Computed values

r²SCAN+D4 gives TeSe (P3221) a total magnetic moment per atom of 0.00 μB per atom.

r²SCAN predicts that cubic Laves phase YAl2 has an average C_abs/V of a small sphere in water (λ = 700–1350 nm) of 4.0 μm² per μm³ and an average C_abs/V of a small sphere in water (λ = 400–700 nm) of 12.7 μm² per μm³.

r²SCAN+rVV10 predicts that Hf2Ir2GeSe (P-4m2) has a formation energy of -0.85 eV atom⁻¹.

r²SCAN predicts that LiEr2Pd6 (Fm-3m) has a theoretical density of 11.06 g/cm^3, an E_hull (compound itself excluded from the hull) of 66 meV per atom and a density of states at the Fermi energy of 0.16 per eV per atom.